Computed values

Task: estimate the rev-vdW-DF2 result for MoO2Br2* dissociation to MoOBr2* + O* on Al/Mo(110) with 14.3 Al atoms/nm² (A = 1.12 nm²) (remark: this method missed its lab check on clean surfaces' barriers; the barrier may be far too high, as the top wasn't joined to the reactant; no saddle, as the path falls straight to the products).
Answer: E_max of the proposed path vs. gas-phase reactant -3.39 eV

Task: estimate the RPBE//rev-vdW-DF2 result for the reaction Ru(PhEt)(chd)* → Ru(PhEt)* + chd* on Ru(10-15) precovered with 5.9 NH per nm² (1.69 nm² cell, PhEt: ethylbenzene, chd: 1,3-cyclohexadiene) (remark: the layer rearranges into a higher form than its reference, and a lower one may exist; the search may have missed a lower arrangement of the layer; no saddle, as the path falls straight to the products; the top lies below the separated reactants or products).
Answer: E_max of the proposed path vs. gas-phase reactant 0.47 eV